Compound  Symmetry  System  Method  Electron work function [eV]
trigonal HfN3Ti2(10-10)  P-3m1  10.6 Å film  DFT (LDA)  3.87
B27 SiTi(100)  -  13.1 Å film  DFT (r2SCAN)  2.92
monoclinic HfN3NbZr(100)  P21/m  11.2 Å film  DFT (PBE)  4.26
Li2Mg  Cmcm  (100) surface, 7.3 Å film  BLYP  2.41